Calculated properties

According to DFT (r2SCAN), an O atom (bonded to 1 In, 1 Ga and 2 Zn; 3.20 Å from the defect) at an O vacancy (charge 0; the missing O was bonded to 1 In, 1 Ga and 2 Zn; nearest metals Zn at 2.1 Å, Ga at 2.2 Å, In at 2.3 Å, Zn at 2.4 Å and Zn at 3.0 Å) in low-density a-InGaZnO4 (ρ = 4.75 g/cm³) (remark: not checked against measurements; a learned potential made the glass; with the core hole its sign may differ) has an initial-state ΔBE(O 1s) vs. the O mean in the defect-free film of 0.20 eV and an initial-state O 1s core-level binding energy shift relative to the same atom in the defect-free structure of -0.13 eV.
At the transition-state theory on r2SCAN+rVV10 (no better than guessing on published processes) level, the initial uptake of Mo(CO)6 after the inhibitor pivalic acid (100 Pa; a full layer wherever it stays) on Mo(110) (clean) vs. a-SiO2 (4.1 OH nm⁻²) (under 10 Pa of precursor) (remark: this method missed its lab check on sticking probabilities; first steps on ideal surfaces, not a film's selectivity; one patch of a glass that a learned potential made; the slab has a lower form; this approach missed its lab check on selectivity; uptake on Mo(110) is rough) shows a log10(R_Mo(110)/R_SiO2) for uptake at 250 °C of -7.5.
At the DFT (r2SCAN) level, a Ga atom (bonded to 4 O; 3.15 Å from the defect) at interstitial H (charge +1; as a hydroxyl; nearest metals Ga at 2.4 Å, Ga at 2.5 Å, In at 2.6 Å, In at 2.9 Å and In at 3.1 Å) in amorphous In-Ga oxide (In:Ga = 1:2) (remark: such values missed their lab check; a learned potential made the glass) shows a C_Q(⁷¹Ga) of 20.8 MHz and an EFG asymmetry parameter η of 0.58.
According to DFT-PBEsol, the band of the O-H stretch of OH bonded to two Hf (one mode per cell) at the reacting site after the step O-H* + HfCl4 → O-HfCl3* + HCl on HfO2(001) (monoclinic, hydroxylated, 7.6 bridging OH/nm²) (1.1 nm² per periodic cell) (remark: not checked against measurements; the product may have lower forms) has an IR intensity per cell with the field normal to the surface of 34 km/mol.
At the ωB97M-V//ωB97X-D3(BJ) level, gaseous Ga(tBu) (name: (tert-butyl)gallium) shows a positive-ion energy change on relaxing from the neutral's geometry of -0.36 eV.
According to harmonic transition-state theory on r2SCAN+rVV10//rev-vdW-DF2, the dissociation of adsorbed CHCHC into adsorbed CCHC and H on O-precovered Rh(111) (7.9 O atoms per nm²) (slab cell with a surface area of 1.01 nm²) (remark: the same calculation in rev-vdW-DF2 missed its lab check on clean surfaces' barriers; the layer rearranges into a higher form than its reference, and a lower one may exist; the search may have missed a lower arrangement of the layer; the slab's lower magnetic state isn't used) has a log10(k_f/s⁻¹) at 200 °C of 3.4, a log10(k_f/s⁻¹) at 300 °C of 5.1, a log10(k_f/s⁻¹) at 400 °C of 6.3 and a log10 of the reverse rate constant in s⁻¹ at 300 °C, per site at unit coverages of 9.2.
According to PBEsol on r2SCAN geometries, slip by 1/3[1-100] on (0001) in elemental silicon (Si) (space group No. 194) (cut through the narrowly spaced double layer, i.e. the glide set) (remark: not checked against measurements) has an unstable stacking-fault energy, relaxed only along the normal of 1760 mJ/m² and a γ-surface energy at the full slip vector, atoms relaxed only perpendicular to the slip plane of -25.0 mJ/m².
At the LAK on r2SCAN geometries level, Zr-substituted R3m InGaZnO4 (In-site fraction 6.25%, dopant density 7.7×10²⁰ cm⁻³) (crystal with separate Ga and Zn layers, neutral dopants in a periodic supercell, undoped r2SCAN lattice parameters, without SOC) (remark: not checked against measurements) shows a root-mean-square matrix element for electron scattering by dopants, multiplied by the cell volume, at wavevector transfer 0.60 Å⁻¹ and 1.09 eV from the band edge of 38 eV Å³.
At the rev-vdW-DF2 level, NMe3 adsorbed on bare Ir(111) (coverage 0.98 per nm², intact) (remark: the same calculation in r2SCAN+rVV10 missed its lab check) shows an adsorption energy E_ads (negative = exothermic) of -1.37 eV.
At the PBEsol on r2SCAN geometries level, interstitial Al in amorphous CaMgSi2O6 (net charge 0, mean of per-cell minimum-energy sites) (remark: not checked against measurements; a learned potential made the glass; charge or spin leaves the guest in some cells) shows a heat of solution relative to bulk Al of 0.77 eV and an E_sol (ref. free Al atom) of -3.04 eV.
At the DFT (r2SCAN) level, an In atom (bonded to 6 O; 2.90 Å from the defect) at interstitial H (charge +1; as a hydroxyl; nearest metals Zn at 2.2 Å, Ga at 2.5 Å, In at 2.6 Å, In at 2.9 Å and In at 2.9 Å) in amorphous In-Ga-Zn oxide (In:Ga:Zn = 3:1:2) (remark: such values missed their lab check, which had only other elements; a learned potential made the glass) shows a QCC C_Q for In-115 of -279 MHz and an EFG asymmetry parameter η of 0.76.
According to ωB97M-V//ωB97X-D3(BJ), gaseous CoCl(NCMe) (name: (acetonitrile)chlorocobalt) (remark: not checked against measurements; a ground state's spin is unsure) has an EA (adiabatic, to the rearranged anion) of 0.71 eV.
According to ωB97M-V//r2SCAN+rVV10, the ligand transfer O* + NbF5 → O-NbF4* + F*, which hands F to a top Ti atom (originally bonded to 5 O) on adsorbate-free rutile-type TiO2(110) (1.15 nm² slab cell) (remark: not checked against measurements; a higher saddle may lie on the way; sensitive to the slab's thickness) has an E(TS) − E(adsorbed state) of 0.01 eV, a ΔE_TS (relative to the separated reactants) of -2.04 eV, a backward reaction barrier of 0.11 eV and an E_a,overall (largest rise from any state to a later one) of 0.01 eV.
At the rev-vdW-DF2 level, solid Ga(C12H22N3)H2 (C12H22N3 has SMILES CN(C)Cc1ccc(CNC(C)(C)C)[n-]1) (molecular solid, C2/c, 4 f.u. per primitive cell, assumed isostructural with the aluminum analogue) (remark: this method missed its lab check on differences between like compounds; this functional's sublimation energies depend on the pseudopotentials) shows a sublimation energy at 0 K without ZPE of 121.5 kJ/mol, a latent heat of sublimation at 298 K, estimated by subtracting 2RT from the static energy of 116.5 kJ/mol, a negative of the intermolecular lattice energy of 129.6 kJ/mol and a monomer relaxation energy E(optimized) − E(crystal geometry) of -8.1 kJ/mol.
According to optB86b-vdW on r2SCAN geometries, Na migration by the vacancy mechanism in Ta (space group Im-3m) (on Ta's site, paired with a vacancy of Ta) (remark: the same calculation in r2SCAN missed its lab check on differences between solutes) has an intrinsic diffusion activation energy (equilibrium vacancies) of 3.45 eV and an activation energy for diffusion with a frozen-in vacancy concentration of 0.27 eV.
At the r2SCAN-D4//ωB97X-D3(BJ) level, the loss of OH from SnH3(OH) to give SnH3 in the gas phase (remark: not checked against measurements) shows a bond dissociation energy at 0 K of 3.70 eV.
According to transition-state theory with Eckart tunneling on ωB97M-V//ωB97X-D3(BJ), the reaction of SiH2I2 with HCl to form SiH2ClI and HI in the gas phase (remark: this method missed its lab check on rates) has a common logarithm of the high-pressure limiting rate coefficient in cm³ molecule⁻¹ s⁻¹ at 100 °C of -33.1, a common logarithm of the high-pressure limiting rate coefficient in cm³ molecule⁻¹ s⁻¹ at 200 °C of -28.8, a common logarithm of the high-pressure limiting rate coefficient in cm³ molecule⁻¹ s⁻¹ at 300 °C of -25.9 and a common logarithm of the high-pressure limiting rate coefficient in cm³ molecule⁻¹ s⁻¹ at 400 °C of -23.9.
According to r2SCAN+rVV10, HCHO adsorbed on silanol-terminated α-quartz SiO2(0001), 9.7 geminal Si–OH nm⁻² (coverage 0.70 per nm², reacted: CH3O2 (with OH from the surface, on Si)) (remark: this method missed its lab check; other products may be lower) has a reactive adsorption energy relative to the gas-phase molecule (negative = exothermic) of -0.84 eV.
At the scalar-relativistic MP2 level, a single gas-phase pair of neutral Al and Ba atoms (lowest state found, impact parameter b = 0, vs. E_cm) (remark: not checked against measurements) shows a distance of closest approach at 1000 eV of 0.554 Å and a distance of closest approach at 3000 eV of 0.3717 Å.
At the rev-vdW-DF2 level, NH2(ads) on tetragonal WSi2(112), Si termination (slab cell with a surface area of 1.24 nm²) (remark: not checked against measurements) shows an integral formation energy per adsorbate at 0.8 nm⁻², NH3(g)/H2(g) references of -1.07 eV.
According to hybrid DFT (HSE06), tetragonal (P42/nmc) HfO2 with Ce on 12.5% of the cation sites (stress-free, one quasi-random Hf28Ce4O64 cell) (remark: the same calculation in r2SCAN+rVV10 missed its lab check; the tetragonal cell is distorted, and is tetragonal only on average) has a one third of the trace of the static dielectric tensor at fixed strain of 26.9, a minimum principal value of the static relative permittivity tensor at fixed strain of 23.5, an intermediate principal static dielectric constant (strain-clamped) of 27.4 and a highest principal static relative permittivity at constant strain of 29.7.
According to PBE0-D3(BJ)//ωB97X-D3(BJ), the gas-phase dissociation CH4 → CH3 + H (remark: not checked against measurements) has a bond dissociation energy at 0 K of 4.33 eV.
At the r2SCAN+rVV10 level, one Sc atom on a free-standing 1H-WS2 monolayer with an S tetravacancy, two adjacent sites vacant in both the top and bottom faces (activated state for permeation through the membrane) shows an atom-to-midplane distance of the sheet of 0.00 Å, a Bader partial charge of scandium of 1.36 e, a shortest Sc–W interatomic distance of 2.38 Å, a shortest Sc–S interatomic distance of 2.65 Å and a sheet deformation energy of 2.97 eV.
At the RPBE on r2SCAN geometries level, interstitial Ag in amorphous Ti42Si8N50 (geometry-optimized from the largest cavities, site average) (remark: the same calculation in r2SCAN missed its lab check; a learned potential made the glass; the glass settled further at some sites; single hops understate the barrier to diffusion) shows a lowest single-hop migration barrier of 1.80 eV and an insertion energy at the transition state of the easiest hop, with respect to bulk Ag of 2.97 eV.
At the optB88-vdW//rev-vdW-DF2 level, the surface reaction Ta(CH3O)2_ads → Ta(CH3O)_ads + CH3O_ads on TaSi2(10-12), Si termination (remark: this method puts whole depositions too far uphill) shows a reaction energy E_rxn, non-interacting separate adsorbates of -0.12 eV.
According to ωB97X-D3(BJ), gaseous AsO2 (name: arsenic dioxide) has a ZPE of 0.131 eV.
According to RPBE//rev-vdW-DF2, the reaction MoO2Cl2* + Al* → MoO2Cl* + AlCl* on the Mo(111) surface (remark: this method puts whole depositions too far uphill) has a reaction energy E_rxn, non-interacting separate adsorbates of -0.49 eV.
According to DFT-PBEsol, a 3-atom Fe cluster on monolayer MoS2 (lowest form found, unreacted with the surface) (remark: the same calculation in r2SCAN+rVV10 missed its lab check; rests on an intact structure that is metastable against reacting with the surface; a cluster changed between flat and heaped in this method) has an energy per atom to break the cluster up completely into isolated adatoms on the surface of 0.45 eV, an energy required to detach a single atom from the cluster onto the bare surface as an isolated adatom of 0.72 eV, an energy per atom relative to the bulk metal of 2.33 eV and a per-atom atomisation energy of the adsorbed cluster into gas-phase atoms, leaving the clean slab of 3.33 eV.
According to r2SCAN ΔSCF on r2SCAN+rVV10 geometries, an O atom (bonded to 2 C) of gaseous dimethyl ether (Me2O) (gas phase, single molecule) has an O 1s ionization potential (IP, relative to vacuum, aligned to one experimental line) of 538.63 eV, an O 1s binding energy shift relative to O bonded to 2 H in gas-phase H2O of -1.27 eV, an O 1s binding-energy shift excluding final-state relaxation, relative to O coordinated to 2 H in gaseous H2O of 0.01 eV and a final-state component ΔE_final of the O 1s shift from O bonded to 2 H in H2O gas of -1.28 eV.
According to RPBE//r2SCAN+rVV10, (dimethylamino)trimethylsilane adsorbed on bare TiC(100) (1.21 nm² cell) (remark: not checked against measurements) has a ΔE_ads for the molecularly adsorbed state (negative = stable) of 0.61 eV.
At the DFT-PBEsol level, diffusion of the Si vacancy along the (110) twin boundary in MnP-type NiSi (remark: not checked against measurements) shows a segregation energy relative to the same defect in bulk NiSi (negative = favourable) of -0.68 eV.
At the HSE06 on r2SCAN geometries level, an In atom (with a share of the trapped electrons; neighbours O at 2.09, 2.19 and 2.22 Å; nearest metal Zn at 2.75 Å; 2.31 Å from the defect) at interstitial H (charge -1; as a hydroxyl; nearest metals In at 2.3 Å, Zn at 2.4 Å, Zn at 2.5 Å, Zn at 2.5 Å and Zn at 2.6 Å) in amorphous In-Zn-O with In:Zn = 1:5 (remark: such values missed their lab check, which had only other elements; a learned potential made the glass; metals trap two of the electrons, and in HSE06 such forms are almost never as stable as charge +1) shows a QCC C_Q for In-115 of -330 MHz and an EFG asymmetry parameter η of 0.22.